| crystal | symmetry | functional | remark | elastic Debye temperature [K] |
|---|---|---|---|---|
| MgGeO3 | #8 | MACE-MPA-0 (machine-learned potential) | - | 515.0 |
| In2Pd3As | #36 | PBEsol | - | 232.9 |
| Au3LaSr | #63 | PBEsol | - | 159.1 |
| ordered Pd4Ga3Sn0.5Ge0.5 | #146 | MACE-MPA-0 (machine-learned potential) | - | 282.6 |
| TaCaNO2 | #140 | PBEsol | - | 594.7 |
| Cu3AgAl4O8 | R-3m | MACE-MPA-0 (machine-learned potential) | - | 565.9 |
| Ti3Pt2NiAl3 | P-62m | HSE06 | - | 417.8 |
| Zr3Te | #123 | PBEsol | - | 320.5 |
| Ca5MnP4 | Cm | PBEsol | not the ground state | 385.9 |
| Mg2Pt3Pd8 | P-1 | PBEsol | - | 307.1 |
| Y6BS5 | #12 | PBEsol | - | 434.1 |
| ordered Cd0.4Zn0.6S0.8Se0.2 | #119 | PBEsol | - | 273.9 |
| AlZn2NaSeS3 | #8 | PET-MAD-S 1.6 (machine-learned potential) | - | 302.0 |
| Sc3Cu2AgSe6 | P-31m | r2SCAN | - | 247.0 |
| PdRb2BrCl2I | #38 | HSE06 | - | 127.8 |
| ordered Mg0.6Zn0.2Hg0.2S0.2Te0.8 | #8 | PET-MAD-S 1.6+D3(BJ) (machine-learned potential) | - | 182.5 |
| AlYO3 | #74 | MACE-MPA-0 (machine-learned potential) | - | 603.7 |
| Hf2O | #58 | PBEsol | - | 390.0 |
| Y3Si | #62 | PBEsol | - | 286.8 |
| Ga4CoCa | #51 | PBEsol | - | 366.6 |
| MoRuNi | P21/m | PBEsol | - | 463.3 |
| SnAu2Ag2 | #8 | HSE06 | - | 152.1 |
| La2CaP | #166 | PBEsol | - | 173.7 |
| ordered In0.6Ga0.4As0.2Sb0.8 | #8 | PBEsol | - | 223.4 |
| RhMg2Sr | #63 | PBEsol | - | 280.9 |
| B3AlNAs3 | #38 | MACE-MPA-0 (machine-learned potential) | - | 505.2 |
| Ca2HfPbO6 | P21/c | PBEsol | - | 452.0 |
| BiCu4Sr4Sb3 | #44 | r2SCAN | - | 267.2 |
| Cu5RuTi6 | #35 | PBEsol | - | 415.7 |
| PbCdSn2Se2S2 | C2/m | PET-MAD-S 1.6 (machine-learned potential) | - | 212.0 |
| ordered In2P0.5As0.5Bi | #38 | optPBE-vdW | - | 163.7 |
| InAg4Au | #12 | PBEsol | - | 202.3 |